According to r2SCAN50, Ba2SH2 [P-3m1] has a calculated widest gap near the Fermi level of 5.391 eV and a calculated gap between filled and empty levels of 5.391 eV.
At the r2SCAN+D3(BJ)-ATM level, a neutral Lu vacancy defect (Vac(Lu)) (site 2 of 2) in YLu2ScO6 [R3] (pure-element reservoirs, 30-atom supercell) shows a formation energy of 14.38 eV.
According to MS0, the (100) surface of Li2RaGeSe4 [I-42m] (7.0 Å film) (remark: doubtful: it includes the strain energy of another functional's geometry) has a surface energy of 0.36 J/m2.
At the r2SCAN+D3(BJ) level, a neutral Sb vacancy defect (Vac(Sb)) (next to 1 Se and 5 Te) in Sb2SeTe2 [P-1] (pure-element reservoirs, 30-atom supercell) shows a formation energy of 1.55 eV.